r2SCAN+rVV10 predicts that tetragonal AlInP₂ (100) [zincblende (110)]/hexagonal CdBr₂ (0001) [4H polytype] has a work per unit area to separate the interface into two free surfaces of 0.18 J/m², a shortest distance across the interface of 3.52 Å and a dipole potential step across the interface of 0.14 eV.